Simulation summary

formula  symmetry  system  theory  remark  result
AlN  P63mc  cleavage through a sheet of Fe on Al sites in the (10-10) plane, wurtzite structure, 1.62 Fe per nm² or 1 per 4 primitive cells of the plane, neutral cell, cut between atomic planes 1.79 Å apart, with Al and N outermost on both sides, with Fe on the relaxed surface after cleaving  r²SCAN  may depend on the slab's thickness; may be a surface state  E_vac − E_HOMO for the surface with Fe 5.01 eV
lead selenide(110) surface  No. 225  17.5 Å thick slab, stepped cut, 6.18 × 8.74 Å surface cell  r²SCAN  may be a surface state  ionisation potential (vacuum level minus highest occupied level) 4.69 eV